Relaxed structures from a DFT study of Nb on N's site in free-standing monolayer h-BN

They can include metastable forms and reference structures, such as a clean host or a free molecule. Learned potentials proposed many of the starting structures, and made any amorphous part.

A slab (B81N80Nb, charge -2), relaxed in r2SCAN+rVV10:
162
Lattice="22.4948 0 0 -11.2474 19.4811 0 0 0 16" pbc="T T F"
Nb 0.041 1.431 6.719
B 1.298 2.209 8.304
B 21.195 2.182 8.263
B 11.221 19.413 8.276
N -1.25 3.618 8.65
N -9.992 18.748 8.64
B 2.49 0.006 8.749
N 2.509 1.446 8.716
N 19.991 1.439 8.72
B 20.003 0.004 8.841
N 1.255 3.617 8.771
B -2.486 4.323 8.838
B 0.001 4.322 8.791
N 9.99 18.752 8.772
B 3.734 2.157 8.929
B 18.763 2.157 8.889
N 18.746 3.608 8.877
N 11.248 16.594 8.923
B -9.997 17.329 8.85
B 9.999 17.333 8.945
N -7.502 18.761 8.936
B 4.989 -0.001 9.029
N 4.996 1.441 9.043
N 17.503 1.443 9.046
N 3.747 3.607 8.992
B 2.484 4.32 8.97
B 17.507 4.323 8.997
N -2.497 5.771 8.983
N -0.001 5.77 8.988
N 17.498 5.771 9.044
B -3.742 6.488 9.047
B -1.246 6.487 9.027
B 11.248 15.164 9.041
N -8.747 16.596 8.977
B -7.502 17.324 8.995
N 7.503 18.763 9.047
B 17.507 0.002 9.092
B 6.238 2.16 9.119
B 16.258 2.162 9.096
N 6.245 3.605 9.14
N 16.25 3.607 9.072
B 4.986 4.322 9.101
B 15.004 4.326 9.124
N 2.495 5.77 9.099
N 14.999 5.771 9.127
B 1.244 6.485 9.087
B 16.252 6.49 9.103
N -3.747 7.935 9.113
N -1.249 7.936 9.12
N 16.248 7.936 9.134
B -4.995 8.656 9.138
B -2.497 8.655 9.139
N 13.747 12.268 9.148
B -7.498 12.992 9.142
B 12.497 12.994 9.13
N -7.498 14.433 9.11
N 9.999 14.434 9.127
N 12.498 14.433 9.073
B -8.749 15.161 9.055
B -6.25 15.157 9.121
N -6.249 16.597 9.086
N 8.751 16.6 9.1
B -5.002 17.318 9.125
B 7.506 17.326 9.121
N -5.002 18.759 9.113
B 7.492 -0.001 9.162
B 9.996 -0.001 9.22
B 12.5 0 9.231
B 15.003 0.001 9.196
N 7.495 1.441 9.166
N 9.997 1.442 9.215
N 12.499 1.443 9.215
N 15.001 1.443 9.167
B 8.743 2.162 9.196
B 11.248 2.163 9.213
B 13.753 2.163 9.184
N 8.746 3.606 9.201
N 11.248 3.607 9.207
N 13.75 3.607 9.169
B 7.491 4.325 9.185
B 9.996 4.327 9.209
B 12.5 4.327 9.189
N 4.995 5.769 9.165
N 7.495 5.77 9.206
N 9.997 5.771 9.213
N 12.498 5.771 9.186
B 3.74 6.486 9.165
B 6.241 6.489 9.205
B 8.744 6.491 9.218
B 11.247 6.492 9.202
B 13.75 6.492 9.162
N 1.247 7.934 9.17
N 3.746 7.934 9.218
N 6.246 7.935 9.236
N 8.747 7.936 9.229
N 11.247 7.937 9.204
N 13.748 7.936 9.169
B -0.001 8.654 9.17
B 2.495 8.653 9.217
B 4.994 8.655 9.242
B 7.495 8.657 9.241
B 9.997 8.659 9.218
B 12.498 8.658 9.186
B 14.999 8.657 9.157
N -4.998 10.101 9.166
N -2.499 10.101 9.184
N 0 10.101 9.217
N 7.498 10.102 9.25
N 9.998 10.102 9.215
N 12.497 10.102 9.181
N 14.997 10.102 9.165
B -6.247 10.823 9.166
B -3.748 10.822 9.183
B -1.249 10.821 9.213
B 1.249 10.821 9.248
B 8.748 10.826 9.23
B 11.248 10.826 9.188
B 13.748 10.825 9.166
N -6.248 12.267 9.165
N -3.749 12.266 9.197
N -1.25 12.266 9.235
N 8.749 12.268 9.219
N 11.248 12.268 9.164
B -4.999 12.989 9.177
B -2.499 12.988 9.219
B 7.5 12.993 9.236
B 9.999 12.995 9.172
N -4.999 14.432 9.167
N -2.499 14.431 9.221
N 7.501 14.434 9.218
B -3.75 15.153 9.189
B -1.25 15.152 9.241
B 6.252 15.158 9.235
B 8.752 15.163 9.152
N -3.75 16.595 9.179
N -1.25 16.595 9.237
N 6.252 16.599 9.206
B -2.501 17.317 9.207
B 0.001 17.317 9.248
B 5.005 17.321 9.217
N -2.501 18.759 9.202
N 0 18.76 9.239
N 2.502 18.76 9.235
N 5.003 18.761 9.182
N 2.498 10.1 9.253
N 4.998 10.101 9.265
B 3.748 10.822 9.269
B 6.247 10.824 9.262
N 1.25 12.266 9.268
N 3.749 12.266 9.281
N 6.249 12.268 9.265
B 0 12.987 9.256
B 2.5 12.988 9.279
B 5 12.99 9.274
N 0 14.431 9.262
N 2.5 14.431 9.281
N 5.001 14.433 9.27
B 1.251 15.153 9.27
B 3.752 15.155 9.271
N 1.251 16.596 9.264
N 3.751 16.597 9.257
B 2.502 17.318 9.254

A slab (B81N80Nb, charge -2, net moment 2 μB), relaxed in HSE06:
162
Lattice="22.4557 0 0 -11.2278 19.4472 0 0 0 16" pbc="T T F"
Nb 0 1.428 6.695
B 1.285 2.202 8.27
B 21.17 2.202 8.271
B 11.228 19.388 8.283
N 2.504 1.441 8.656
N 19.952 1.441 8.657
N -1.249 3.609 8.744
N 1.249 3.609 8.744
N -9.977 18.717 8.727
N 9.978 18.717 8.729
B 2.485 0.005 8.768
B 19.971 0.005 8.771
B 0 4.313 8.839
B 3.728 2.153 8.86
B 18.728 2.153 8.861
N 3.743 3.601 8.918
N 18.713 3.601 8.917
B -2.479 4.311 8.925
B 2.479 4.311 8.926
B -9.981 17.305 8.939
B 9.981 17.305 8.941
B 4.981 0 9.021
B 17.475 0 9.024
N 4.988 1.439 8.994
N 17.469 1.439 8.996
B 4.979 4.315 9.037
B 17.478 4.315 9.035
N 11.228 16.568 8.984
N -7.488 18.73 8.965
N 7.489 18.73 8.969
B 7.48 -0.001 9.145
B 14.976 -0.001 9.148
N 7.483 1.44 9.127
N 14.973 1.44 9.128
B 6.228 2.157 9.066
B 16.228 2.157 9.067
N 6.235 3.6 9.076
N 16.221 3.6 9.075
B 7.479 4.318 9.133
B 14.977 4.318 9.131
N -2.492 5.757 9.084
N 0 5.756 9.052
N 2.492 5.757 9.086
N 4.987 5.759 9.118
N 17.469 5.759 9.115
B -3.734 6.474 9.138
B -1.243 6.472 9.117
B 1.243 6.472 9.119
B 3.734 6.474 9.142
B -8.734 15.138 9.144
B 8.735 15.138 9.149
B 11.228 15.141 9.1
N -8.733 16.571 9.069
N 8.733 16.571 9.073
B -7.49 17.296 9.06
B 7.491 17.296 9.065
N -4.992 18.727 9.116
N 4.993 18.727 9.12
B 9.979 -0.002 9.199
B 12.477 -0.002 9.2
N 9.98 1.44 9.183
N 12.477 1.44 9.183
B 8.729 2.158 9.155
B 11.228 2.158 9.182
B 13.728 2.158 9.156
N 8.731 3.6 9.157
N 11.228 3.601 9.181
N 13.725 3.6 9.156
B 9.978 4.319 9.177
B 12.478 4.319 9.176
N 7.483 5.761 9.164
N 9.98 5.762 9.192
N 12.476 5.762 9.191
N 14.973 5.761 9.161
B 6.231 6.478 9.167
B 8.729 6.481 9.193
B 11.228 6.481 9.202
B 13.727 6.481 9.19
B 16.225 6.478 9.163
N -3.74 7.919 9.211
N -1.246 7.918 9.212
N 1.247 7.918 9.214
N 3.74 7.919 9.215
N 6.236 7.921 9.216
N 8.732 7.923 9.22
N 11.228 7.923 9.22
N 13.724 7.923 9.216
N 16.22 7.921 9.211
B -4.985 8.64 9.229
B -2.491 8.637 9.236
B 0 8.637 9.239
B 2.491 8.637 9.239
B 4.985 8.64 9.234
B 7.482 8.642 9.23
B 9.979 8.644 9.227
B 12.477 8.644 9.225
B 14.974 8.643 9.225
N 9.98 10.085 9.238
N 12.476 10.085 9.236
N 14.972 10.084 9.246
B 8.732 10.808 9.243
B 11.228 10.809 9.232
B 13.724 10.808 9.239
N 8.733 12.248 9.235
N 11.228 12.248 9.217
N 13.723 12.248 9.231
B -7.485 12.971 9.231
B 7.485 12.971 9.237
B 9.981 12.974 9.205
B 12.476 12.974 9.203
N -7.485 14.409 9.201
N -4.99 14.407 9.246
N 7.486 14.409 9.207
N 9.981 14.41 9.158
N 12.476 14.41 9.155
B -6.239 15.132 9.201
B -3.743 15.128 9.249
B 6.24 15.132 9.207
N -6.239 16.57 9.15
N -3.743 16.567 9.217
N 3.744 16.567 9.222
N 6.239 16.57 9.156
B -4.993 17.289 9.16
B -2.496 17.286 9.222
B 0 17.286 9.244
B 2.497 17.286 9.225
B 4.994 17.289 9.165
N -2.496 18.727 9.194
N 0 18.727 9.219
N 2.497 18.727 9.197
N -4.989 10.082 9.261
N -2.494 10.081 9.277
N 0 10.081 9.285
N 2.494 10.081 9.281
N 4.989 10.082 9.267
N 7.485 10.084 9.251
B -6.235 10.805 9.256
B -3.74 10.803 9.277
B -1.246 10.802 9.291
B 1.247 10.801 9.293
B 3.741 10.803 9.282
B 6.236 10.805 9.262
N -6.237 12.246 9.258
N -3.742 12.244 9.285
N -1.247 12.244 9.303
N 1.248 12.244 9.305
N 3.743 12.244 9.291
N 6.238 12.246 9.264
B -4.989 12.968 9.265
B -2.494 12.965 9.291
B 0 12.964 9.303
B 2.495 12.965 9.295
B 4.99 12.968 9.271
N -2.495 14.406 9.279
N 0 14.405 9.293
N 2.496 14.406 9.283
N 4.991 14.407 9.252
B -1.247 15.126 9.277
B 1.248 15.126 9.279
B 3.744 15.128 9.254
N -1.248 16.566 9.254
N 1.248 16.566 9.255

A slab (B81N80Nb), relaxed in r2SCAN+rVV10:
162
Lattice="22.4948 0 0 -11.2474 19.4811 0 0 0 16" pbc="T T F"
B 0.001 1.455 7.131
B 1.356 2.189 7.628
B 21.14 2.189 7.625
N -1.282 3.636 7.824
N 1.283 3.636 7.826
B 0 4.329 7.853
B 2.513 4.344 8.049
B 19.982 4.344 8.046
N 0 5.773 8.017
N 2.545 1.443 8.072
N 19.95 1.443 8.067
N -2.507 5.782 8.139
N 2.508 5.782 8.14
B -1.25 6.494 8.112
B 1.25 6.494 8.113
B 3.785 2.174 8.214
B 18.71 2.174 8.209
N 3.765 3.615 8.173
N 18.73 3.615 8.17
B -3.753 6.498 8.247
B 3.753 6.498 8.248
N -1.25 7.936 8.205
N 1.25 7.936 8.205
B 0 8.656 8.233
B -8.671 19.471 8.22
B 8.671 19.471 8.216
N 5.023 1.447 8.35
N 17.472 1.447 8.345
B 5.009 4.335 8.288
B 17.486 4.335 8.286
N 5.004 5.777 8.302
N 17.491 5.777 8.301
N -3.751 7.939 8.295
N 3.751 7.939 8.295
B -2.498 8.656 8.276
B 2.498 8.656 8.276
N -2.498 10.098 8.332
N 0 10.098 8.303
N 2.498 10.098 8.331
B -1.249 10.818 8.34
B 1.249 10.818 8.34
N -7.44 18.749 8.316
N 7.44 18.749 8.31
B 5.04 0.001 8.36
B 17.455 0.001 8.355
B 6.266 2.171 8.4
B 16.229 2.171 8.396
N 6.257 3.613 8.381
N 16.238 3.613 8.379
B 7.504 4.335 8.429
B 14.991 4.335 8.427
N 7.501 5.777 8.423
N 14.994 5.777 8.422
B 6.252 6.497 8.374
B 16.243 6.497 8.373
N 6.25 7.939 8.39
N 16.245 7.939 8.39
B -4.999 8.658 8.359
B 4.999 8.658 8.359
B 7.499 8.66 8.431
B 14.996 8.66 8.431
N -4.998 10.1 8.39
N 4.998 10.1 8.389
N 7.498 10.102 8.442
N 14.997 10.102 8.443
B -6.246 10.82 8.427
B -3.747 10.818 8.379
B 3.747 10.818 8.378
B 6.246 10.82 8.426
N -6.244 12.262 8.444
N -3.745 12.26 8.414
N -1.248 12.261 8.39
N 1.248 12.261 8.39
N 3.745 12.26 8.413
N 6.244 12.262 8.442
B -4.993 12.981 8.438
B -2.496 12.982 8.418
B 0 12.982 8.408
B 2.496 12.982 8.417
B 4.993 12.981 8.436
N 0 14.425 8.447
N 2.494 14.424 8.448
B -8.736 15.141 8.447
B -6.237 15.144 8.45
B 6.237 15.144 8.446
B 8.736 15.14 8.444
N -8.725 16.579 8.417
N -6.229 16.586 8.435
N 6.229 16.586 8.43
N 8.725 16.579 8.413
B -9.971 17.301 8.425
B -7.472 17.307 8.391
B -4.981 17.312 8.443
B 4.981 17.312 8.439
B 7.472 17.307 8.386
B 9.97 17.3 8.423
N -9.881 18.729 8.389
N 9.88 18.729 8.386
N -4.971 18.757 8.428
N 4.971 18.756 8.424
B 7.517 0.002 8.462
B 10.003 0.001 8.506
B 12.492 0.001 8.505
B 14.977 0.002 8.459
N 7.511 1.446 8.458
N 10.002 1.445 8.508
N 12.493 1.445 8.507
N 14.984 1.446 8.455
B 8.756 2.169 8.483
B 11.247 2.169 8.508
B 13.739 2.169 8.481
N 8.752 3.612 8.475
N 11.247 3.612 8.503
N 13.743 3.612 8.474
B 10 4.334 8.489
B 12.495 4.334 8.488
N 9.999 5.777 8.481
N 12.496 5.777 8.481
B 8.75 6.498 8.455
B 11.247 6.498 8.482
B 13.745 6.498 8.455
N 8.749 7.94 8.456
N 11.247 7.941 8.479
N 13.746 7.94 8.456
B 9.998 8.662 8.471
B 12.497 8.662 8.471
N 9.998 10.104 8.474
N 12.497 10.104 8.474
B 8.747 10.824 8.462
B 11.247 10.825 8.477
B 13.747 10.824 8.463
N 8.747 12.267 8.466
N 11.247 12.268 8.478
N 13.748 12.267 8.467
B -7.493 12.982 8.457
B 7.493 12.982 8.455
B 9.997 12.989 8.471
B 12.498 12.989 8.472
N -7.488 14.422 8.454
N -4.99 14.423 8.454
N -2.494 14.424 8.45
N 4.99 14.423 8.45
N 7.488 14.422 8.451
N 9.996 14.433 8.463
N 12.499 14.433 8.464
B -3.741 15.146 8.458
B -1.247 15.147 8.462
B 1.247 15.147 8.461
B 3.741 15.146 8.455
B 11.247 15.158 8.458
N -3.737 16.589 8.467
N -1.246 16.59 8.486
N 1.246 16.59 8.485
N 3.737 16.589 8.464
N 11.247 16.606 8.45
B -2.491 17.314 8.483
B 0 17.314 8.496
B 2.491 17.314 8.481
N -2.488 18.758 8.493
N 0 18.758 8.511
N 2.488 18.758 8.491
Nb -0.001 0.54 8.869

A slab (B81N80Nb), relaxed in HSE06:
162
Lattice="22.4557 0 0 -11.2278 19.4472 0 0 0 16" pbc="T T F"
B 0.001 1.46 7.145
B 1.357 2.191 7.635
B 21.1 2.191 7.631
N -1.28 3.632 7.838
N 1.281 3.632 7.84
B 0 4.323 7.871
N 0 5.763 8.038
N 2.543 1.443 8.063
N 19.913 1.443 8.058
B 2.509 4.338 8.061
B 19.947 4.338 8.058
B -1.247 6.482 8.131
B 1.247 6.482 8.132
B 3.781 2.172 8.204
B 18.675 2.172 8.2
N 3.759 3.61 8.177
N 18.697 3.61 8.173
N -2.503 5.773 8.154
N 2.503 5.773 8.156
N -1.247 7.922 8.22
N 1.247 7.922 8.221
B 0 8.641 8.246
B -8.653 19.439 8.191
B 8.653 19.438 8.184
B 5.033 0.001 8.32
B 17.423 0.001 8.315
N 5.017 1.445 8.328
N 17.439 1.445 8.322
B 5.001 4.329 8.286
B 17.455 4.329 8.283
N 4.996 5.768 8.302
N 17.46 5.768 8.3
B -3.747 6.488 8.253
B 3.747 6.488 8.254
N -3.744 7.926 8.295
N 3.745 7.926 8.296
B -4.991 8.644 8.341
B -2.494 8.641 8.28
B 2.494 8.641 8.281
B 4.991 8.644 8.342
N -2.493 10.08 8.326
N 0 10.08 8.308
N 2.494 10.08 8.327
B -1.246 10.8 8.335
B 1.247 10.8 8.335
N -8.708 16.551 8.338
N 8.708 16.551 8.334
B -7.457 17.277 8.324
B 7.457 17.276 8.32
N -7.424 18.717 8.267
N 7.424 18.717 8.261
N 9.861 18.697 8.35
B 7.506 0.002 8.426
B 14.95 0.002 8.423
N 7.5 1.444 8.432
N 14.956 1.444 8.429
B 6.257 2.168 8.38
B 16.199 2.168 8.377
N 6.247 3.608 8.371
N 16.209 3.608 8.368
B 7.492 4.328 8.413
B 14.964 4.328 8.411
N 7.489 5.768 8.404
N 14.967 5.768 8.403
B 6.241 6.487 8.36
B 8.735 6.488 8.425
B 11.228 6.488 8.446
B 13.721 6.488 8.424
B 16.215 6.487 8.359
N 6.24 7.926 8.367
N 8.734 7.928 8.413
N 11.228 7.928 8.428
N 13.722 7.928 8.412
N 16.216 7.926 8.366
B 7.486 8.646 8.39
B 9.981 8.648 8.414
B 12.475 8.648 8.414
B 14.97 8.646 8.389
N -4.989 10.083 8.359
N 4.989 10.083 8.36
N 7.485 10.086 8.385
N 9.981 10.088 8.399
N 12.475 10.088 8.399
N 14.971 10.086 8.384
B -6.236 10.802 8.374
B -3.74 10.8 8.354
B 3.74 10.8 8.355
B 6.236 10.802 8.375
B 8.733 10.806 8.387
B 11.228 10.808 8.393
B 13.723 10.806 8.387
N -6.233 12.241 8.377
N -3.738 12.24 8.377
N -1.246 12.239 8.374
N 1.246 12.239 8.374
N 3.739 12.24 8.378
N 6.233 12.241 8.378
N 8.732 12.246 8.377
N 11.228 12.248 8.38
N 13.724 12.246 8.377
B -7.48 12.96 8.373
B -4.984 12.959 8.381
B -2.492 12.959 8.387
B 0 12.96 8.389
B 2.492 12.959 8.388
B 4.985 12.959 8.382
B 7.48 12.96 8.373
B 9.98 12.967 8.374
B 12.476 12.967 8.374
N -7.474 14.398 8.365
N -4.981 14.399 8.389
N -2.49 14.4 8.411
N 0 14.4 8.419
N 2.49 14.4 8.411
N 4.981 14.399 8.389
N 7.474 14.398 8.364
N 9.978 14.408 8.364
N 12.478 14.408 8.365
B -8.721 15.114 8.355
B -6.225 15.117 8.374
B -3.734 15.12 8.406
B -1.245 15.121 8.427
B 1.245 15.121 8.427
B 3.734 15.12 8.405
B 6.225 15.117 8.373
B 8.721 15.114 8.354
B 11.228 15.133 8.365
N -6.216 16.557 8.365
N -3.73 16.561 8.415
N -1.243 16.562 8.449
N 1.243 16.562 8.449
N 3.73 16.561 8.414
N 6.216 16.557 8.361
N 11.228 16.578 8.374
B -9.952 17.27 8.361
B -4.971 17.282 8.386
B -2.486 17.284 8.441
B 2.486 17.284 8.44
B 4.972 17.282 8.383
B 9.952 17.27 8.358
N -9.861 18.698 8.358
N -4.96 18.724 8.382
N 4.96 18.724 8.378
B 9.986 0.002 8.475
B 12.469 0.002 8.474
N 9.985 1.443 8.482
N 12.471 1.443 8.481
B 8.742 2.166 8.459
B 11.228 2.166 8.484
B 13.714 2.166 8.458
N 8.738 3.607 8.455
N 11.228 3.606 8.48
N 13.718 3.607 8.454
B 9.983 4.328 8.465
B 12.473 4.328 8.464
N 9.982 5.768 8.452
N 12.474 5.768 8.451
B 0 17.284 8.46
N -2.483 18.725 8.456
N 0 18.726 8.478
N 2.483 18.725 8.454
Nb -0.002 0.524 8.855

A slab (B81N80Nb, charge +2), relaxed in HSE06:
162
Lattice="22.4557 0 0 -11.2278 19.4472 0 0 0 16" pbc="T T F"
Nb -0.524 1.14 7.174
B 1.258 2.165 8.263
N 2.478 1.432 8.427
N 1.233 3.59 8.418
B 3.754 2.166 8.497
N 3.738 3.598 8.482
B 2.506 4.328 8.488
B 4.998 4.326 8.541
B 2.534 0 8.613
B 5.008 0.003 8.636
B 14.962 0.005 8.619
B 17.448 0.005 8.583
N 4.984 1.441 8.572
N 7.483 1.442 8.631
N 14.969 1.445 8.631
N 17.465 1.448 8.583
N 19.975 1.452 8.553
B 6.244 2.165 8.592
B 8.734 2.164 8.641
B 16.197 2.174 8.628
B 18.67 2.191 8.588
N 6.235 3.601 8.574
N 8.73 3.602 8.635
B 7.488 4.324 8.611
B 0.02 4.355 8.593
N 0.002 5.765 8.644
N 2.493 5.756 8.555
N 4.989 5.759 8.567
N 7.483 5.761 8.621
B 1.259 6.496 8.612
B 3.749 6.486 8.578
B 6.242 6.483 8.606
N 3.743 7.92 8.613
N 6.237 7.92 8.628
B 2.502 8.648 8.642
B 4.994 8.643 8.628
N 4.991 10.081 8.643
N 6.24 12.242 8.648
B 4.992 12.961 8.644
N 4.996 14.406 8.63
N 7.489 14.402 8.633
B 3.744 15.124 8.639
B 6.238 15.116 8.618
B 8.734 15.102 8.636
N 3.75 16.57 8.626
N 6.246 16.568 8.596
N 8.74 16.563 8.59
B 9.986 17.235 8.598
B 2.495 17.288 8.642
B 4.987 17.285 8.605
B 7.481 17.269 8.584
N 2.499 18.731 8.635
N 4.996 18.733 8.596
N 7.492 18.731 8.576
N 9.999 18.736 8.553
B 8.705 19.431 8.592
B 7.493 0.003 8.664
B 9.982 0.003 8.669
B 12.473 0.004 8.652
N 9.979 1.442 8.656
N 12.474 1.443 8.654
B 11.224 2.164 8.66
B 13.713 2.167 8.654
B -1.3 2.251 8.737
N -1.253 3.635 8.734
N 11.225 3.603 8.669
N 13.719 3.604 8.677
N 16.213 3.607 8.665
N 18.707 3.611 8.666
B 9.978 4.324 8.66
B 12.467 4.326 8.688
B 14.955 4.331 8.693
B 17.441 4.341 8.692
B 19.926 4.365 8.73
N -2.503 5.777 8.743
N 9.977 5.762 8.674
N 12.471 5.763 8.713
N 14.965 5.765 8.733
N 17.459 5.768 8.742
B -1.25 6.5 8.722
B 8.732 6.482 8.657
B 11.223 6.483 8.706
B 13.713 6.486 8.741
N -1.247 7.924 8.74
N 1.25 7.923 8.651
N 8.731 7.921 8.673
N 11.225 7.921 8.726
B 7.486 8.64 8.656
B 9.978 8.639 8.707
B 0.004 8.651 8.706
N 0.002 10.083 8.722
N 2.498 10.083 8.662
N 7.485 10.08 8.665
N 9.979 10.08 8.715
B 1.252 10.807 8.694
B 3.746 10.804 8.653
B 6.239 10.799 8.652
B 8.733 10.795 8.689
B 11.226 10.794 8.747
N 1.251 12.245 8.697
N 3.746 12.245 8.655
N 8.734 12.24 8.681
N 11.228 12.239 8.744
B 9.981 12.947 8.703
B 0.003 12.967 8.725
B 2.498 12.965 8.671
B 7.486 12.953 8.655
N 0.004 14.407 8.715
N 2.5 14.408 8.663
N 9.983 14.398 8.678
B -1.244 15.127 8.733
B 1.25 15.127 8.682
B 11.232 15.095 8.712
N -3.741 16.568 8.746
N -1.245 16.568 8.712
N 1.252 16.569 8.668
N 11.234 16.557 8.687
B -4.981 17.286 8.734
B -2.49 17.288 8.715
B 0.002 17.289 8.683
N -7.481 18.727 8.671
N -4.989 18.729 8.678
N -2.494 18.729 8.684
N 0.002 18.73 8.667
B -11.173 19.357 8.736
B 16.204 6.492 8.758
B 18.696 6.503 8.759
N -3.747 7.929 8.784
N 13.719 7.923 8.769
N 16.214 7.925 8.791
B 12.47 8.64 8.759
B 14.963 8.645 8.794
B -2.499 8.652 8.775
B 17.457 8.651 8.801
N -4.991 10.085 8.817
N -2.494 10.085 8.786
N 12.473 10.08 8.773
N 14.969 10.083 8.812
B -3.743 10.807 8.808
B -1.245 10.808 8.759
B 13.72 10.797 8.799
B 16.216 10.802 8.822
N -6.236 12.242 8.826
N -3.741 12.245 8.808
N -1.245 12.245 8.759
N 13.723 12.24 8.803
B 12.477 12.948 8.774
B -4.988 12.962 8.817
B -2.492 12.966 8.782
B 14.973 12.953 8.816
N -7.481 14.398 8.807
N -4.988 14.405 8.805
N -2.493 14.407 8.768
N 12.478 14.397 8.764
B -6.231 15.118 8.8
B -3.738 15.125 8.777
B 13.732 15.1 8.785
N -8.724 16.552 8.775
N -6.236 16.566 8.77
B 12.496 17.236 8.757
B -7.471 17.275 8.752
N -9.953 18.705 8.756

A slab (B81N80Nb, charge +1, net moment 1 μB), relaxed in HSE06:
162
Lattice="22.4557 0 0 -11.2278 19.4472 0 0 0 16" pbc="T T F"
Nb -0.532 1.132 7.025
B 1.223 2.146 8.19
N 2.471 1.429 8.443
N 1.225 3.586 8.442
B 19.961 0 8.535
N 19.976 1.462 8.504
B 3.733 2.158 8.531
N 3.733 3.596 8.509
B 2.488 4.315 8.53
N 10.007 18.729 8.506
B 17.466 0.008 8.596
N 4.98 1.44 8.627
N 17.472 1.451 8.629
B 6.235 2.162 8.643
B 18.694 2.187 8.635
B -1.275 2.271 8.581
N 6.233 3.6 8.616
B 4.987 4.32 8.58
N 2.49 5.753 8.627
N 4.987 5.758 8.617
B 3.742 6.479 8.644
N 6.251 16.572 8.625
N 8.745 16.566 8.633
B 4.996 17.29 8.634
B 7.493 17.283 8.598
B 9.994 17.257 8.639
N 5.002 18.735 8.622
N 7.501 18.736 8.555
B -11.146 19.368 8.583
B 2.519 0.002 8.687
B 5.001 0.003 8.716
B 7.491 0.003 8.732
B 9.984 0.004 8.729
B 12.479 0.005 8.708
B 14.973 0.006 8.665
N 7.482 1.443 8.687
N 9.981 1.444 8.714
N 12.478 1.445 8.719
N 14.975 1.447 8.696
B 8.732 2.163 8.697
B 11.227 2.165 8.725
B 13.721 2.167 8.73
B 16.212 2.172 8.706
N 8.731 3.603 8.692
N 11.228 3.604 8.743
B 0.014 4.341 8.685
B 7.484 4.322 8.662
B 9.979 4.323 8.73
N 7.483 5.761 8.678
B 1.256 6.49 8.715
B 6.237 6.481 8.663
B 8.732 6.482 8.729
N 3.743 7.919 8.69
N 6.238 7.92 8.696
B 2.501 8.646 8.734
B 4.992 8.641 8.701
B 7.486 8.641 8.734
N 4.993 10.082 8.72
B 3.748 10.806 8.734
B 6.241 10.802 8.733
N 3.749 12.247 8.73
N 6.243 12.245 8.726
B 2.501 12.968 8.747
B 4.996 12.965 8.714
B 7.49 12.96 8.738
N 2.503 14.41 8.727
N 4.999 14.409 8.688
N 7.493 14.406 8.703
B 1.254 15.129 8.748
B 3.749 15.128 8.692
B 6.245 15.125 8.67
B 8.74 15.115 8.712
N 1.256 16.571 8.725
N 3.753 16.572 8.668
B 0.006 17.29 8.744
B 2.501 17.291 8.69
N 0.005 18.731 8.725
N 2.503 18.733 8.683
N 13.724 3.605 8.773
N 16.22 3.607 8.781
N 18.716 3.609 8.793
B 12.473 4.325 8.78
B 14.966 4.329 8.811
B 17.458 4.334 8.835
N 0.006 5.767 8.771
N 9.979 5.763 8.752
N 12.475 5.764 8.819
B 11.226 6.483 8.804
N 1.252 7.924 8.762
N 8.733 7.922 8.755
N 11.228 7.923 8.835
B 0.007 8.649 8.836
B 9.98 8.641 8.807
N 0.006 10.086 8.842
N 2.5 10.085 8.753
N 7.487 10.082 8.75
N 9.981 10.082 8.825
B 1.254 10.808 8.794
B 8.735 10.8 8.787
N 1.254 12.248 8.787
N 8.737 12.244 8.781
B 0.006 12.969 8.818
B 9.984 12.957 8.819
N 0.007 14.41 8.795
N 9.986 14.404 8.788
B -1.241 15.129 8.818
B 11.235 15.113 8.842
N -3.738 16.57 8.843
N -1.241 16.57 8.785
N 11.236 16.565 8.798
B -4.982 17.29 8.838
B -2.489 17.29 8.793
N -7.478 18.73 8.774
N -4.987 18.73 8.763
N -2.491 18.73 8.751
N -1.247 3.641 8.86
B -2.507 4.352 8.892
N -2.496 5.776 8.933
N 14.97 5.765 8.871
N 17.466 5.767 8.914
B -3.748 6.497 8.941
B -1.242 6.492 8.883
B 13.72 6.485 8.868
B 16.214 6.489 8.917
N -1.242 7.926 8.898
N 13.723 7.924 8.906
B -2.491 8.65 8.937
B 12.474 8.643 8.886
B 14.969 8.645 8.944
N -2.489 10.087 8.932
N 12.476 10.083 8.909
B -1.241 10.809 8.885
B 11.229 10.8 8.873
B 13.724 10.802 8.947
N -3.737 12.248 8.941
N -1.241 12.248 8.87
N 11.23 12.243 8.878
B -2.489 12.969 8.897
B 12.479 12.958 8.923
N -4.984 14.409 8.935
N -2.489 14.409 8.871
N 12.479 14.403 8.921
B -8.723 15.114 8.947
B -6.23 15.126 8.941
B -3.736 15.129 8.886
N -8.721 16.558 8.938
N -6.232 16.57 8.901
B -9.96 17.261 8.896
B -7.474 17.286 8.887
N -9.945 18.708 8.863
N -3.741 7.93 8.959
N 16.219 7.926 8.952
B -4.991 8.65 8.966
N -4.987 10.087 8.973
N 14.972 10.085 8.964
B -6.235 10.805 8.974
B -3.738 10.808 8.953
N -6.233 12.246 8.975
N 13.726 12.244 8.957
B -7.48 12.961 8.97
B -4.984 12.967 8.955
N -7.478 14.403 8.964
